the Y-Co-Ni compound Y₃CoNi₂ (space group P4/mmm) was studied in HSE06, where its N(E) within ~0.2 eV of EF equals 0.460 states/eV per atom, its spin polarization near the Fermi level equals 34.53 % and its max. atomic spin moment ms equals 1.625 μ_B.

Rb2LaBiS4 (space group P2/m) (at 4 GPa) was studied in HSE06, where its calculated energy band gap equals 2.71 eV.